Calculated properties

r2SCAN+rVV10 predicts that the (11-26) surface of rhombohedral Sc16O15 in R-3m, No. 166 has a surface energy of 1.52 J/m².
r²SCAN gives the (113) surface of tetragonal Ga5PdTh in P4/mmm, No. 123 a surface energy of 0.94 J/m².
r²SCAN predicts that the (001) surface of Cd3V2O8 in P21 has a surface energy of 0.76 J/m².
r²SCAN predicts that the (150) surface of Ta2Be3 in Cmcm has a surface energy of 3.18 J/m².
r2SCAN+rVV10 predicts that the (001) surface of Hg3ZnSe4 in I-42m (another cut) has a surface energy of 0.72 J/m².
r²SCAN gives the (101) surface of tetragonal V8N in P4_2/mnm, No. 136 a surface energy of 3.03 J/m².
r²SCAN predicts that the (100) surface of cubic GaSc3N in Pm-3m, No. 221 has a surface energy of 1.48 J/m².
r²SCAN predicts that the (30-31) surface of hexagonal Al6Pt4Sm in P-6m2, No. 187 has a surface energy of 1.54 J/m².